DFT results

Calculations on the (100) surface of ScHfIr2 in #139 (thickness t = 4.4 Å) with optB88-vdW yield a WF of 4.3 eV.